Compound	System	Theory	Remark	Ionisation energy at the polarisation's negative face [eV]	EA (negative polar face) [eV]	Computed energy gap (counting any surface states) [eV]
Pca2_1 Hf₀.₅Zr₀.₅O₂ (111) slab in vacuum (8 cation layers)	polar axis [001], Hf planes alternating with Zr planes, O → 2 F substitution at a coverage of 4 per 45 Å² on each surface	one-shot HSE06 on r²SCAN+rVV10 orbitals and geometries	not checked against measurements; the k-mesh can miss a band edge	9.59	5.81	3.78